With DFT-r2SCAN, we obtain for an O atom (bonded to 1 In and 3 Zn; 3.37 Å from the defect) at an O vacancy (charge 0; the missing O was bonded to 1 Ga and 3 Zn; nearest metals Ga at 1.6 Å, Zn at 1.6 Å, Zn at 1.9 Å, Zn at 2.5 Å and Zn at 3.3 Å) in amorphous 1:3:6 indium-gallium-zinc oxide (remark: not checked against measurements; a learned potential made the glass; with the core hole its sign may differ) an initial-state O 1s binding energy relative to the average for oxygen in the defect-free film of -0.35 eV and an O 1s binding energy shift without final-state effects, relative to the same atom in the absence of the defect of -0.04 eV.
With DFT-r2SCAN, we obtain for an O atom (bonded to 1 In and 2 Ga; to 2 In and 2 Ga without the defect; 2.98 Å from the defect) at an O vacancy (charge +2; the missing O was bonded to 2 In and 2 Ga; nearest metals Ga at 2.0 Å, In at 2.4 Å, In at 3.0 Å, Ga at 3.1 Å and In at 3.3 Å) in amorphous In-Ga oxide (In:Ga = 1:5) (remark: not checked against measurements; a learned potential made the glass; includes a lasting rearrangement of the glass; without the cell's charged background, about 0.2 eV higher per unit of positive charge; with the core hole its sign may differ) an initial-state O 1s binding energy relative to the average for oxygen in the defect-free film of 0.25 eV and an O 1s binding energy shift without final-state effects, relative to the same atom in the absence of the defect of 0.22 eV.
Calculations on an O atom (neighbours Ga at 1.88 Å (which has 5 O), Zn at 1.93 Å (4 O), In at 2.06 Å (5 O)) in amorphous 1:1:4 indium-gallium-zinc oxide (defect-free, quenched sample 1) with DFT-r2SCAN (remark: not checked against measurements; a learned potential made the glass) yield an initial-state O 1s binding energy relative to the average for oxygen in the defect-free film of -0.32 eV.
Calculations on an O atom (of a hydroxyl; neighbours Ga at 1.93 Å (which has 4 O), In at 2.36 Å (6 O), Zn at 2.44 Å (5 O); H at 0.967 Å; 0.97 Å from the defect) at interstitial H (charge +1; as a hydroxyl; nearest metals Ga at 2.5 Å, Zn at 2.7 Å, In at 2.9 Å, Ga at 3.0 Å and In at 3.0 Å) in low-density a-InGaZnO<sub>4</sub> model with ρ = 5.24 g·cm⁻³ with DFT-r2SCAN (remark: not checked against measurements; a learned potential made the glass; without the cell's charged background, about 0.2 eV higher per unit of positive charge; with the core hole its sign may differ) yield an initial-state O 1s binding energy relative to the average for oxygen in the defect-free film of 1.23 eV and an O 1s binding energy shift without final-state effects, relative to the same atom in the absence of the defect of 1.69 eV.
Calculations on an O atom (bonded to 3 In and 1 Zn; 3.27 Å from the defect) at an O vacancy (charge +2; the missing O was bonded to 4 In; nearest metals In at 2.3 Å, In at 2.3 Å, In at 2.6 Å, In at 2.6 Å and In at 3.3 Å) in amorphous In-Ga-Zn oxide (In:Ga:Zn = 4:2:3) with DFT-r2SCAN (remark: not checked against measurements; a learned potential made the glass; without the cell's charged background, about 0.2 eV higher per unit of positive charge; with the core hole its sign may differ) yield an initial-state O 1s binding energy relative to the average for oxygen in the defect-free film of -0.14 eV and an O 1s binding energy shift without final-state effects, relative to the same atom in the absence of the defect of 0.13 eV.
Calculations on an O atom (bonded to 1 In, 2 Ga and 1 Zn; 3.08 Å from the defect) at an O vacancy (charge 0; the missing O was bonded to 2 Ga and 1 Zn; nearest metals Ga at 1.5 Å, Ga at 1.6 Å, Zn at 2.1 Å, Zn at 3.4 Å and Ga at 3.5 Å) in amorphous 1:2:1 indium-gallium-zinc oxide with DFT-r2SCAN (remark: not checked against measurements; a learned potential made the glass; with the core hole its sign may differ) yield an initial-state O 1s binding energy relative to the average for oxygen in the defect-free film of 0.41 eV and an O 1s binding energy shift without final-state effects, relative to the same atom in the absence of the defect of -0.20 eV.
With DFT-r2SCAN, we obtain for an O atom (bonded to 4 In; 2.61 Å from the defect) at an O vacancy holding two H (charge 0; as two H on metals; the missing O was bonded to 4 In; nearest metals In at 2.0 Å, In at 2.2 Å, In at 2.3 Å, In at 2.6 Å and In at 3.7 Å) in In<sub>2</sub>O<sub>3</sub> with an amorphous structure (remark: not checked against measurements; a learned potential made the glass; with the core hole its sign may differ) an initial-state O 1s binding energy relative to the average for oxygen in the defect-free film of 0.38 eV and an O 1s binding energy shift without final-state effects, relative to the same atom in the absence of the defect of 0.09 eV.
With DFT-r2SCAN, we obtain for an O atom (bonded to 3 In; 3.26 Å from the defect) at an O vacancy (charge 0; the missing O was bonded to 2 In, 1 Ga and 1 Zn; nearest metals In at 1.5 Å, In at 1.7 Å, Ga at 2.3 Å, Zn at 2.9 Å and Ga at 3.4 Å) in amorphous 3:1:2 indium-gallium-zinc oxide (remark: not checked against measurements; a learned potential made the glass; includes a lasting rearrangement of the glass; with the core hole its sign may differ) an initial-state O 1s binding energy relative to the average for oxygen in the defect-free film of -0.98 eV and an O 1s binding energy shift without final-state effects, relative to the same atom in the absence of the defect of -0.11 eV.
With DFT-r2SCAN, we obtain for an O atom (bonded to 3 Ga; 3.18 Å from the defect) at an O vacancy (charge 0; the missing O was bonded to 3 Ga; nearest metals Ga at 1.5 Å, Ga at 1.6 Å, Ga at 2.2 Å, Ga at 3.4 Å and Ga at 3.5 Å) in Ga<sub>2</sub>O<sub>3</sub> with an amorphous structure (remark: not checked against measurements; a learned potential made the glass; with the core hole its sign may differ) an initial-state O 1s binding energy relative to the average for oxygen in the defect-free film of -0.13 eV and an O 1s binding energy shift without final-state effects, relative to the same atom in the absence of the defect of -0.26 eV.
With DFT-r2SCAN, we obtain for an O atom (bonded to 3 In and 1 Zn; 3.22 Å from the defect) at an O vacancy (charge 0; the missing O was bonded to 3 In; nearest metals In at 1.7 Å, In at 1.8 Å, In at 2.2 Å, In at 3.2 Å and Ga at 3.6 Å) in amorphous 3:1:1 indium-gallium-zinc oxide (remark: not checked against measurements; a learned potential made the glass; with the core hole its sign may differ) an initial-state O 1s binding energy relative to the average for oxygen in the defect-free film of -0.11 eV and an O 1s binding energy shift without final-state effects, relative to the same atom in the absence of the defect of 0.22 eV.
With DFT-r2SCAN, we obtain for an O atom (bonded to 2 In and 2 Ga; 2.61 Å from the defect) at interstitial H (charge -1; as H on metal; nearest metals Ga at 1.8 Å, In at 1.9 Å, In at 2.7 Å, Ga at 2.9 Å and Ga at 3.4 Å) in non-crystalline In-Ga oxide of metal composition In:Ga = 1:2 (remark: not checked against measurements; a learned potential made the glass; usually not the lowest form at this charge; without the cell's charged background, about 0.2 eV higher per unit of positive charge; with the core hole its sign may differ) an initial-state O 1s binding energy relative to the average for oxygen in the defect-free film of 0.11 eV and an O 1s binding energy shift without final-state effects, relative to the same atom in the absence of the defect of -0.09 eV.
With DFT-r2SCAN, we obtain for an O atom (bonded to 2 In, 1 Ga and 1 Zn; 3.49 Å from the defect) at an O vacancy (charge +2; the missing O was bonded to 3 In and 1 Zn; nearest metals In at 2.3 Å, In at 2.4 Å, In at 2.4 Å, Zn at 2.7 Å and Ga at 3.6 Å) in amorphous 4:1:1 indium-gallium-zinc oxide (remark: not checked against measurements; a learned potential made the glass; includes a lasting rearrangement of the glass; without the cell's charged background, about 0.2 eV higher per unit of positive charge; with the core hole its sign may differ) an initial-state O 1s binding energy relative to the average for oxygen in the defect-free film of 0.48 eV and an O 1s binding energy shift without final-state effects, relative to the same atom in the absence of the defect of 0.12 eV.
Calculations on an O atom (neighbours Ga at 1.86 Å (which has 4 O), Ga at 1.92 Å (4 O), Ga at 1.95 Å (5 O)) in amorphous In-Ga oxide (In:Ga = 2:1) (defect-free, quenched sample 1) with DFT-r2SCAN (remark: not checked against measurements; a learned potential made the glass) yield an initial-state O 1s binding energy relative to the average for oxygen in the defect-free film of 0.66 eV.
Calculations on an O atom (bonded to 2 Ga and 1 Zn; 3.70 Å from the defect) at an O vacancy (charge 0; the missing O was bonded to 2 Ga and 2 Zn; nearest metals Ga at 1.5 Å, Ga at 1.7 Å, Zn at 2.5 Å, Zn at 2.6 Å and Ga at 3.3 Å) in amorphous Ga-Zn oxide (Ga:Zn = 5:1) with DFT-r2SCAN (remark: not checked against measurements; a learned potential made the glass; with the core hole its sign may differ) yield an initial-state O 1s binding energy relative to the average for oxygen in the defect-free film of -0.65 eV and an O 1s binding energy shift without final-state effects, relative to the same atom in the absence of the defect of 0.08 eV.
With DFT-r2SCAN, we obtain for an O atom (bonded to 3 In; 3.94 Å from the defect) at interstitial H (charge +1; as a hydroxyl; nearest metals Zn at 2.2 Å, In at 2.5 Å, In at 2.6 Å, In at 2.7 Å and In at 2.9 Å) in amorphous In-Ga-Zn oxide (In:Ga:Zn = 10:1:1) (remark: not checked against measurements; a learned potential made the glass; without the cell's charged background, about 0.2 eV higher per unit of positive charge; with the core hole its sign may differ) an initial-state O 1s binding energy relative to the average for oxygen in the defect-free film of -0.59 eV and an O 1s binding energy shift without final-state effects, relative to the same atom in the absence of the defect of 0.15 eV.
Calculations on an O atom (bonded to 3 In and 1 Ga; 3.50 Å from the defect) at an O vacancy holding one H (charge +1; as H on metal; the missing O was bonded to 1 In and 2 Ga; nearest metals Ga at 2.1 Å, In at 2.3 Å, Ga at 2.7 Å, Ga at 3.3 Å and In at 3.5 Å) in non-crystalline In-Ga oxide of metal composition In:Ga = 3:1 with DFT-r2SCAN (remark: not checked against measurements; a learned potential made the glass; without the cell's charged background, about 0.2 eV higher per unit of positive charge; with the core hole its sign may differ) yield an initial-state O 1s binding energy relative to the average for oxygen in the defect-free film of 0.24 eV and an O 1s binding energy shift without final-state effects, relative to the same atom in the absence of the defect of -0.01 eV.
Calculations on an O atom (bonded to 1 In, 1 Ga and 1 Zn; 3.66 Å from the defect) at interstitial H (charge +1; as a hydroxyl; nearest metals Ga at 2.4 Å, In at 2.6 Å, In at 2.9 Å, In at 2.9 Å and In at 3.1 Å) in amorphous 3:2:1 indium-gallium-zinc oxide with DFT-r2SCAN (remark: not checked against measurements; a learned potential made the glass; includes a lasting rearrangement of the glass; without the cell's charged background, about 0.2 eV higher per unit of positive charge; with the core hole its sign may differ) yield an initial-state O 1s binding energy relative to the average for oxygen in the defect-free film of -0.12 eV and an O 1s binding energy shift without final-state effects, relative to the same atom in the absence of the defect of 0.00 eV.
With DFT-r2SCAN, we obtain for an O atom (bonded to 3 In and 1 Ga; 3.92 Å from the defect) at interstitial H (charge -1; as H on metal; nearest metals Zn at 1.6 Å, Ga at 1.8 Å, In at 3.0 Å, In at 3.2 Å and Zn at 3.3 Å) in amorphous In-Ga-Zn oxide (In:Ga:Zn = 2:1:1) (remark: not checked against measurements; a learned potential made the glass; usually not the lowest form at this charge; without the cell's charged background, about 0.2 eV higher per unit of positive charge; with the core hole its sign may differ) an initial-state O 1s binding energy relative to the average for oxygen in the defect-free film of 0.03 eV and an O 1s binding energy shift without final-state effects, relative to the same atom in the absence of the defect of -0.38 eV.
With DFT-r2SCAN, we obtain for an O atom (bonded to 2 In, 1 Ga and 1 Zn; 2.48 Å from the defect) at interstitial H (charge -1; as H on metal; nearest metals In at 1.8 Å, Zn at 1.9 Å, In at 2.7 Å, Zn at 2.8 Å and Zn at 3.6 Å) in amorphous In-Ga-Zn oxide (In:Ga:Zn = 5:1:3) (remark: not checked against measurements; a learned potential made the glass; usually not the lowest form at this charge; without the cell's charged background, about 0.2 eV higher per unit of positive charge; with the core hole its sign may differ) an initial-state O 1s binding energy relative to the average for oxygen in the defect-free film of -0.18 eV and an O 1s binding energy shift without final-state effects, relative to the same atom in the absence of the defect of -0.14 eV.
With DFT-r2SCAN, we obtain for an O atom (bonded to 1 In and 3 Zn; to 1 In and 2 Zn without the defect; 3.92 Å from the defect) at interstitial H (charge -1; as a hydroxyl; nearest metals In at 2.5 Å, In at 2.6 Å, Zn at 2.6 Å, Zn at 2.7 Å and In at 2.9 Å) in amorphous 5:1:6 indium-gallium-zinc oxide (remark: not checked against measurements; a learned potential made the glass; it may ionize in a larger cell; metals trap two of the electrons, and in HSE06 such forms are almost never as stable as charge +1; includes a lasting rearrangement of the glass; without the cell's charged background, about 0.2 eV higher per unit of positive charge; with the core hole its sign may differ) an initial-state O 1s binding energy relative to the average for oxygen in the defect-free film of -0.10 eV and an O 1s binding energy shift without final-state effects, relative to the same atom in the absence of the defect of -0.16 eV.
Calculations on an O atom (bonded to 2 In and 1 Zn; to 2 In, 1 Ga and 1 Zn without the defect; 3.92 Å from the defect) at interstitial H (charge -1; as a hydroxyl; nearest metals Ga at 2.3 Å, Zn at 2.4 Å, Zn at 2.5 Å, Zn at 2.5 Å and In at 3.1 Å) in amorphous 1:1:2 indium-gallium-zinc oxide with DFT-r2SCAN (remark: not checked against measurements; a learned potential made the glass; it may ionize in a larger cell; metals trap two of the electrons, and in HSE06 such forms are almost never as stable as charge +1; without the cell's charged background, about 0.2 eV higher per unit of positive charge; with the core hole its sign may differ) yield an initial-state O 1s binding energy relative to the average for oxygen in the defect-free film of -0.33 eV and an O 1s binding energy shift without final-state effects, relative to the same atom in the absence of the defect of -0.30 eV.
With DFT-r2SCAN, we obtain for an O atom (bonded to 3 In and 1 Zn; to 2 In and 1 Zn without the defect; 3.20 Å from the defect) at interstitial H (charge +1; as a hydroxyl; nearest metals In at 2.5 Å, In at 2.7 Å, In at 2.7 Å, Zn at 2.8 Å and Zn at 2.9 Å) in non-crystalline In-Zn oxide of metal composition In:Zn = 1:1 (remark: not checked against measurements; a learned potential made the glass; includes a lasting rearrangement of the glass; without the cell's charged background, about 0.2 eV higher per unit of positive charge; with the core hole its sign may differ) an initial-state O 1s binding energy relative to the average for oxygen in the defect-free film of 0.23 eV and an O 1s binding energy shift without final-state effects, relative to the same atom in the absence of the defect of 0.08 eV.
With DFT-r2SCAN, we obtain for an O atom (bonded to 4 In; 3.63 Å from the defect) at interstitial H (charge -1; as H on metal; nearest metals In at 2.0 Å, In at 2.0 Å, In at 2.7 Å, In at 3.1 Å and In at 3.2 Å) in non-crystalline In-Zn oxide of metal composition In:Zn = 5:1 (remark: not checked against measurements; a learned potential made the glass; usually not the lowest form at this charge; includes a lasting rearrangement of the glass; without the cell's charged background, about 0.2 eV higher per unit of positive charge; with the core hole its sign may differ) an initial-state O 1s binding energy relative to the average for oxygen in the defect-free film of 0.20 eV and an O 1s binding energy shift without final-state effects, relative to the same atom in the absence of the defect of -0.05 eV.
Calculations on an O atom (of a hydroxyl; neighbours Zn at 2.00 Å (which has 3 O), Zn at 2.02 Å (5 O), In at 2.16 Å (6 O); H at 1.010 Å; 1.01 Å from the defect) at interstitial H (charge -1; as a hydroxyl; nearest metals Zn at 2.3 Å, Zn at 2.4 Å, In at 2.7 Å, Zn at 2.7 Å and Zn at 2.8 Å) in non-crystalline In-Zn oxide of metal composition In:Zn = 1:3 with DFT-r2SCAN (remark: not checked against measurements; a learned potential made the glass; it may ionize in a larger cell; metals trap two of the electrons, and in HSE06 such forms are almost never as stable as charge +1; without the cell's charged background, about 0.2 eV higher per unit of positive charge; with the core hole its sign may differ) yield an initial-state O 1s binding energy relative to the average for oxygen in the defect-free film of -0.07 eV and an O 1s binding energy shift without final-state effects, relative to the same atom in the absence of the defect of 0.46 eV.